Q: What does r2SCAN ΔSCF on r2SCAN+rVV10 geometries give for a surface Zr atom (bonded to 5 O, and to I of the adsorbate; 0.8 Å below the adsorbate-free surface's top heavy atom) beside reacted TiI4 (split into I3Ti (on O and Zr) and I (on Zr)) on clean m-ZrO2(-111) (coverage 0.75 per nm²) (remark: its lab check passed, but had no case like this; other products may be lower; less sure for a transition metal in a compound)?
A: The Zr 3d5/2 core-level shift with respect to the substrate line is -0.15 eV, the Zr 3d5/2 XPS shift due to initial-state effects, measured from the substrate's own peak is -0.22 eV and the relaxation contribution to the Zr 3d5/2 chemical shift with respect to the substrate peak is 0.07 eV.